Q: What does HSE06 give for the point defect Br_Se in alpha-As2Se3 (on the 4e site with 2 As neighbours at a mean 2.43 Å)?
A: The distance from the Br atom to its nearest neighbour, As (charge +1) is 2.41 Å, the displacement of the Br atom from the lattice site (charge +1) is 0.12 Å, the distance from the Br atom to its nearest neighbour, As (charge 0) is 2.43 Å, the displacement of the Br atom from the lattice site (charge 0) is 0.45 Å, the distance from the Br atom to its nearest neighbour, As (charge -1) is 2.87 Å and the displacement of the Br atom from the lattice site (charge -1) is 1.07 Å.